First-principles data

- rutile tin dioxide in P42/mnm, Ca atom occupying a Sn lattice site, charge 0, spin 1, about C2v symmetry, nucleus: Sn with 6 O at 1.96 to 2.14 Å, 2.14 Å from the atom with the most spin, mean of 2 alike: HSE06 (remark: the isotropic part lacks core polarization) principal ¹¹⁹Sn hyperfine coupling constant of smallest magnitude 52.8 MHz, intermediate-magnitude principal value of the ¹¹⁹Sn hyperfine tensor 56.2 MHz, principal ¹¹⁹Sn hyperfine coupling constant of largest magnitude 63.1 MHz